bare Ir(111), surface Ir atom (bonded to 9 Ir, and to Cl and W of the adsorbate; 0.2 Å above the adsorbate-free surface's top heavy atom; one of 2 alike) beside reacted WCl6 (split into Cl5W (on Ir) and Cl (on Ir)), coverage 0.98 per nm² by RPBE ΔSCF on r2SCAN+rVV10 geometries (remark: its lab check passed, but had no case like this; other products may be lower) → core-level Ir 4f7/2 binding energy (from the Fermi level, calibrated to one measured line) 60.61 eV, core-level Ir 4f7/2 binding-energy shift (relative to the substrate's own line) -0.20 eV